DFT results

TiN(001) on ZrSiO4(100) (zircon structure) by r2SCAN+rVV10 with HSE06 band edges → electron barrier 1.18 eV
F-43m AlP(110) on F-43m SiGe(110) by HSE06 (remark: not checked against measurements) → valence offset (film less substrate) -1.54 eV, conduction offset (film less substrate) -0.31 eV
interface between NbNi3 and InP (100) by r2SCAN with HSE06 band edges (remark: this method failed its lab check) → electron barrier 0.40 eV, hole barrier 0.93 eV
Im-3m Ra(100) on Fdd2 Sr3As4(110) by r2SCAN+rVV10 with HSE06 band edges (remark: this method failed a lab check: a barrier's change between two metals on one substrate) → electron barrier 0.23 eV, hole barrier 0.90 eV
TiGa3 (112) (I4/mmm) contact to NaMgF3 (010) (Pnma) by r2SCAN+rVV10 with HSE06 band edges (remark: this method failed a lab check: a barrier's change between two metals on one substrate) → electron barrier 3.06 eV, hole barrier 6.55 eV
amorphous SiO2–MoSb interface by r2SCAN with HSE06 band edges (remark: a learned potential made the glass; doubtful) → hole barrier 4.794 eV
I41/amd HfSiO4(100) on Fm-3m K2PdCl6(111) by r2SCAN+rVV10 with HSE06 band edges → valence offset (film less substrate) -0.24 eV, conduction offset (film less substrate) 4.92 eV
CuInTe2 (103) (I-42d) with a Zr3AlN (001) (Cmcm) overlayer by r2SCAN+rVV10 → shortest distance across 2.83 Å, interface dipole -0.99 eV